Computed values

compound, system, method, remark, result
non-crystalline In-Zn oxide of metal composition In:Zn = 1:3, "O atom (bonded to 2 In and 3 Zn; 2.65 Å from the defect) at interstitial H (charge +1; as a hydroxyl; nearest metals Zn at 2.5 Å, In at 2.6 Å, Zn at 2.6 Å, Zn at 2.6 Å and Zn at 2.6 Å)", LAK on r2SCAN geometries, such values missed their lab check; a learned potential made the glass, ¹⁷O C_Q -1.95 MHz
clean NiAl(110) slab, "C atom (bonded to 3 H and Si; one of 3 alike) of intact adsorbed SiMe3(OMe), coverage 1.08 per nm²", PBEsol ΔSCF on r2SCAN+rVV10 geometries, "its lab check passed, but had no case like this; the hole is probably overscreened in this small cell", Fermi-referenced C 1s XPS binding energy calibrated to a single measured peak 284.73 eV